Computed values

cubic Dy₃InN (Pm-3m) by DFT (r2SCAN) → average vibrational frequency of the dysprosium atoms 108 cm^-1, average vibrational frequency of the indium atoms 106 cm^-1, average vibrational frequency of the nitrogen atoms 407 cm^-1
rhombohedral YMg₂Cr₃S₈ (R-3m) by DFT (r2SCAN) → average vibrational frequency of the yttrium atoms 150 cm^-1, average vibrational frequency of the magnesium atoms 253 cm^-1, average vibrational frequency of the chromium atoms 222 cm^-1, average vibrational frequency of the sulfur atoms 256 cm^-1